{"formula": "gas-phase reaction ZrMe(OMe)3 → Zr(OMe)3 + Me", "xc": "PBE0-D3(BJ)", "d_reactant(Zr-C), leaving ligand [angstrom]": 2.242, "total Wiberg-Mayer bond order to the leaving ligand": 0.84, "relaxed force constant of the bond that breaks [N/m]": 176, "sum of Bader atomic charges over the leaving ligand in the reactant [e]": -0.57, "unrelaxed electronic dissociation energy [kJ mol⁻¹]": 351}
{"formula": "gas-phase reaction ZrEtCl3 → ZrCl3 + Et", "xc": "PBE0-D3(BJ)", "d_reactant(Zr-C), leaving ligand [angstrom]": 2.172, "total Wiberg-Mayer bond order to the leaving ligand": 0.92, "relaxed force constant of the bond that breaks [N/m]": 201, "sum of Bader atomic charges over the leaving ligand in the reactant [e]": -0.42, "unrelaxed electronic dissociation energy [kJ mol⁻¹]": 320}
{"formula": "gas-phase reaction ZrEt(OMe)3 → Zr(OMe)3 + Et", "xc": "PBE0-D3(BJ)", "d_reactant(Zr-C), leaving ligand [angstrom]": 2.242, "total Wiberg-Mayer bond order to the leaving ligand": 0.82, "relaxed force constant of the bond that breaks [N/m]": 173, "sum of Bader atomic charges over the leaving ligand in the reactant [e]": -0.55, "unrelaxed electronic dissociation energy [kJ mol⁻¹]": 321}